Calculated properties

[PET-MAD-S 1.6 (machine-learned potential)] orthorhombic In5GaN6 (C222): arithmetic mean of the Voigt and Reuss shear moduli = 60.74 GPa, Young's modulus (Voigt–Reuss–Hill average) = 160.0 GPa, Poisson's ratio (Voigt–Reuss–Hill average) = 0.317, hardness (Vickers, empirical estimate) = 9.171 GPa, aggregate compressional wave velocity V_P = 5.775 km s⁻¹, S-wave velocity of the polycrystalline material = 2.988 km s⁻¹
[PET-OMat-S (machine-learned potential)] monoclinic La3Ni2Au2 (C2/m): arithmetic mean of the Voigt and Reuss shear moduli = 16.22 GPa, Young's modulus (Voigt–Reuss–Hill average) = 44.98 GPa, Poisson's ratio (Voigt–Reuss–Hill average) = 0.386, aggregate compressional wave velocity V_P = 3.099 km s⁻¹, S-wave velocity of the polycrystalline material = 1.334 km s⁻¹, elastic-constant Debye temperature T_D = 155.3 K
[SevenNet-0 (machine-learned potential)] orthorhombic Cu2MnZrTe4 (Fmm2): arithmetic mean of the Voigt and Reuss shear moduli = 11.01 GPa, Young's modulus (Voigt–Reuss–Hill average) = 30.63 GPa, maximum phonon frequency at Γ (simulation cell) = 194.9 1/cm, Poisson's ratio (Voigt–Reuss–Hill average) = 0.391, aggregate compressional wave velocity V_P = 3.364 km s⁻¹, S-wave velocity of the polycrystalline material = 1.422 km s⁻¹
[SevenNet-0 (machine-learned potential)] orthorhombic La2Pt2Mg (Immm) (remark: doubtful: it relaxed to a cell whose proportions differ from the given one's by over 8%): arithmetic mean of the Voigt and Reuss shear moduli = 14.45 GPa, Young's modulus (Voigt–Reuss–Hill average) = 40.95 GPa, Poisson's ratio (Voigt–Reuss–Hill average) = 0.417, aggregate compressional wave velocity V_P = 3.293 km s⁻¹, S-wave velocity of the polycrystalline material = 1.241 km s⁻¹, elastic-constant Debye temperature T_D = 144.3 K
[SevenNet-0 (machine-learned potential)] rhombohedral SbRhF6 (R-3): arithmetic mean of the Voigt and Reuss shear moduli = 23.17 GPa, Young's modulus (Voigt–Reuss–Hill average) = 51.18 GPa, c11 = 44.41 GPa, c12 = -6.35 GPa, c13 = 19.63 GPa, c33 = 62.60 GPa
[PET-MAD-S 1.6 (machine-learned potential)] hexagonal InGaScP3 (P63mc): arithmetic mean of the Voigt and Reuss shear moduli = 18.28 GPa, Young's modulus (Voigt–Reuss–Hill average) = 50.44 GPa, c11 = 106.4 GPa, c12 = 50.96 GPa, c13 = 44.46 GPa, c33 = 138.2 GPa
[MACE-MPA-0 (machine-learned potential)] monoclinic CdMg2Zn2STe4 (Cm): arithmetic mean of the Voigt and Reuss shear moduli = 16.57 GPa, Young's modulus (Voigt–Reuss–Hill average) = 43.94 GPa, maximum phonon frequency at Γ (simulation cell) = 301.8 1/cm, ΔH_mix relative to CdZn4STe4 (Imm2) and CdMg4STe4 (Imm2) = 10.72 meV atom⁻¹, Poisson's ratio (Voigt–Reuss–Hill average) = 0.326, aggregate compressional wave velocity V_P = 3.774 km s⁻¹
[rigid-ion Morse (force field)] rhombohedral NiCr2SnO6 (R3): arithmetic mean of the Voigt and Reuss shear moduli = 100.2 GPa, Young's modulus (Voigt–Reuss–Hill average) = 258.4 GPa, c11 = 346.6 GPa, c12 = 146.7 GPa, c13 = 136.4 GPa, c33 = 316.6 GPa
[SevenNet-l3i5 (machine-learned potential)] LaYRu2Co2B4 (C222): arithmetic mean of the Voigt and Reuss shear moduli = 45.02 GPa, Young's modulus (Voigt–Reuss–Hill average) = 120.5 GPa, maximum phonon frequency at Γ (simulation cell) = 597.8 1/cm, ΔH_mix relative to LaRuCoB2 (I-4m2) and YRuCoB2 (I-4m2) = 12.80 meV atom⁻¹, Poisson's ratio (Voigt–Reuss–Hill average) = 0.338, aggregate compressional wave velocity V_P = 5.080 km s⁻¹
[PET-OMat-S (machine-learned potential)] tetragonal Ca2RhLiN (P4/mmm): arithmetic mean of the Voigt and Reuss shear moduli = 36.23 GPa, Young's modulus (Voigt–Reuss–Hill average) = 90.81 GPa, c11 = 102.4 GPa, c12 = 9.82 GPa, c13 = 36.06 GPa, c33 = 245.9 GPa
[PBEsol] MgCdSnSe2S (Cm): arithmetic mean of the Voigt and Reuss shear moduli = 29.47 GPa, Young's modulus (Voigt–Reuss–Hill average) = 76.99 GPa, maximum phonon frequency at Γ (simulation cell) = 260.7 1/cm, ΔH_mix relative to MgCdSnS3 (P3m1) and MgCdSnSe3 (P3m1) = 5.070 meV atom⁻¹, Poisson's ratio (Voigt–Reuss–Hill average) = 0.306, aggregate compressional wave velocity V_P = 4.357 km s⁻¹
[PET-OMAD-S (machine-learned potential)] tetragonal AgIn3P2Se2 (P-4m2): arithmetic mean of the Voigt and Reuss shear moduli = 23.12 GPa, Young's modulus (Voigt–Reuss–Hill average) = 61.34 GPa, c11 = 96.97 GPa, c12 = 31.23 GPa, c13 = 49.05 GPa, c33 = 77.21 GPa
[Stillinger-Weber (force field)] CdHg4SeTe4 (R3m): arithmetic mean of the Voigt and Reuss shear moduli = 16.21 GPa, Young's modulus (Voigt–Reuss–Hill average) = 43.33 GPa, c11 = 67.96 GPa, c12 = 33.57 GPa, c13 = 30.79 GPa, c33 = 70.13 GPa
[SevenNet-0+D3(BJ) (machine-learned potential)] triclinic AgAlCl3Br (P1): arithmetic mean of the Voigt and Reuss shear moduli = 4.20 GPa, Young's modulus (Voigt–Reuss–Hill average) = 11.35 GPa, Poisson's ratio (Voigt–Reuss–Hill average) = 0.351, aggregate compressional wave velocity V_P = 2.387 km s⁻¹, S-wave velocity of the polycrystalline material = 1.143 km s⁻¹, elastic-constant Debye temperature T_D = 126.5 K
[PET-OMAD-S (machine-learned potential)] tetragonal PbHg2ZnS4 (I-42m): arithmetic mean of the Voigt and Reuss shear moduli = 5.60 GPa, Young's modulus (Voigt–Reuss–Hill average) = 16.23 GPa, c11 = 71.92 GPa, c12 = 54.23 GPa, c13 = 49.49 GPa, c33 = 50.61 GPa
[r2SCAN] rhombohedral ordered Ga0.5Al0.5Sb (R3m): arithmetic mean of the Voigt and Reuss shear moduli = 32.95 GPa, Young's modulus (Voigt–Reuss–Hill average) = 82.26 GPa, energy relative to the P-4m2 phase = -2.12 meV atom⁻¹, Poisson's ratio (Voigt–Reuss–Hill average) = 0.248, hardness (Vickers, empirical estimate) = 4.976 GPa [observed: Ga0.5Al0.5Sb (alloy, F-43m): Knoop hardness 335 kgf/mm² (polycrystal)]